Simulation summary

Crystal	Symmetry	System	Theory	γ$_{surf}$ [J m⁻²]
Ba$_{2}$Rh	P4$_{2}$/mnm, no. 136	(100) slab, film 10.7 angstroms in thickness	MACE-MPA-0 (machine-learned potential)	0.3